Computed values

RuRbCs2O4 in C2, #5 by r²SCAN -> Cs 5p PDOS per atom integrated over occupied states 5.9, mean energy of the filled cesium 5p states measured from the valence band edge -9.52 eV, Rb 4p PDOS per atom integrated over occupied states 5.9, mean energy of the filled rubidium 4p states measured from the valence band edge -11.74 eV, Ru 4d PDOS per atom integrated over occupied states 5.7, mean energy of the filled ruthenium 4d states measured from the valence band edge -4.79 eV
Sn3Ni4Sb9 in Cm, #8 by r²SCAN -> Sb 5s PDOS per atom integrated over occupied states 1.7, EF-referenced center of mass of the occupied Sb 5s partial DOS -9.57 eV, Sb 5p PDOS per atom integrated over occupied states 3.3, EF-referenced center of mass of the occupied Sb 5p partial DOS -3.47 eV
InNi8Sc3 in R3m, #160 by r²SCAN -> In 5p PDOS per atom integrated over occupied states 2.5, EF-referenced center of mass of the occupied In 5p partial DOS -3.84 eV
VP2O7 in P21/c, #14 by r2SCAN+U -> V 3d PDOS per atom integrated over occupied states 2.9, mean energy of the filled vanadium 3d states measured from the valence band edge -3.79 eV, P 3p PDOS per atom integrated over occupied states 1.1, mean energy of the filled phosphorus 3p states measured from the valence band edge -6.41 eV, O 2p PDOS per atom integrated over occupied states 5.0, mean energy of the filled oxygen 2p states measured from the valence band edge -4.04 eV